Formula & Space group & Method & Hill shear modulus [GPa] & Young's modulus (Voigt–Reuss–Hill average) [GPa] & ν (Hill average) & Longitudinal sound velocity v$_{l}$ (polycrystalline) [km/s] & S-wave velocity of the polycrystalline material [km/s] & Debye temperature (elastic) [K] \\
\hline
LaYCu$_{2}$O$_{4}$ & C2/m & SevenNet-0 (machine-learned potential) & 25.58 & 70.92 & 0.386 & 5.198 & 2.238 & 292.6 \\